DFT results

Task: estimate the MACE-MPA-0 (machine-learned potential) result for the (11-20) surface of IrCo3Ni (R3m) (6.4 Å film).
Answer: surface energy σ 2.38 J m-2

Task: estimate the r2SCAN+rVV10 result for the ordered W1.5Mo0.5Cr(1 0 1) surface (P4/mmm) (11.6-Å-thick slab).
Answer: surface energy σ 4.11 J m-2

Q: What does r²SCAN give for SnInAg5 (C2/c)?
A: The unit-cell parameter a is 12.39 Å, the b-axis length is 8.007 Å and the c-axis lattice parameter is 5.474 Å.

Task: estimate the PET-MAD-S 1.6 (machine-learned potential) result for Cu3Fr3Sb2 (R-3m).
Answer: average volume per atom 35.5 A^3/atom

Task: estimate the PBEsol+DMFT result for CuNiTa (P-6m2).
Answer: maximum long-time d-shell magnetic moment in the paramagnetic phase 0.081 μ_B, largest instantaneous d-shell moment m_inst 1.036 μ_B and effective mass enhancement 1.179

Q: What does r2SCAN+rVV10 give for Fe6BSi2 (P31m)?
A: The average DOS within approximately ±0.4 eV of the Fermi level is 0.419 states/eV per atom, the electron spin polarization in an energy window around EF is -52.74 % and the maximum local spin moment is 2.476 μ_B.

Q: What does HSE12 give for the Bi2Ca2Sr2S(1 0 0) surface (I4/mmm) (5.2-Å-thick slab) (remark: doubtful: it includes the strain energy of another functional's geometry)?
A: The surface energy σ is 0.45 J m-2.

Task: estimate the MEAM (force field) result for the (100) surface of Pd2Al (Pnma) (5.4 Å film).
Answer: surface energy σ 1.52 J m-2

Q: What does r²SCAN give for a neutral Mn vacancy in AlCr3Mn2S8 (R-3m) (28-site supercell, all Δμ = 0 relative to the elemental phases)?
A: The E_form is 3.87 eV.

Q: What does r²SCAN give for Ni3Ti-type Pd3Zr?
A: The average DOS within approximately ±0.4 eV of the Fermi level is 0.186 states/eV per atom.

Q: What does HSE03+SOC give for the (110) surface of Sc2HfIn (P4/mmm) (9.2 Å film)?
A: The average DOS within approximately ±0.2 eV of the Fermi level is 0.821 states/eV per atom.

Task: estimate the SOGGA result for Pd2Ti (I4/mmm).
Answer: average DOS within approximately ±0.4 eV of the Fermi level 0.644 states/eV per atom